a-InGaZnO4 cooled at a rate of 270 × 10¹² K/s, O atom (bonded to 1 Ga and 3 Zn; to 1 In and 3 Zn without the defect; 2.50 Å from the defect) at an O vacancy (charge 0; the missing O was bonded to 2 In and 1 Ga; nearest metals Ga at 1.1 Å, In at 2.0 Å, In at 3.0 Å, Zn at 3.2 Å and In at 3.6 Å) by r2SCAN meta-GGA (remark: such values missed their lab check; a learned potential made the glass; includes a lasting rearrangement of the glass) => C_Q (e²qQ/h) of ¹⁷O 1.63 MHz, η_Q 0.19